compound & system & method & remark & Arrhenius activation energy of the reaction from the adsorbed state at 400 °C [eV] & log10 of the rate constant from the adsorbed state in s⁻¹ at 400 °C & base-10 logarithm of the reverse rate coefficient in s⁻¹ at 400 °C & base-10 logarithm of the reactive sticking coefficient, 400 °C \\
\hline
amorphous SiO$_2$ with 4.1 OH per 100 Å² of surface & reaction O-H* + MoO2Cl2 → O-MoO2Cl* + HCl at a full inhibitor layer of (dimethylamino)trimethylsilane (bound by SiMe3(NMe2) + H* → SiC3H9* + C2H7N; 2.8 per nm²), 1.45 nm² supercell, gas pressure 10 Pa & transition-state theory on ωB97M-V//r2SCAN+rVV10 & not checked against measurements; one patch of a glass that a learned potential made; the slab has a lower form; with estimated vibrations & 1.02 & 3.7 & 7.3 & -10.2 \\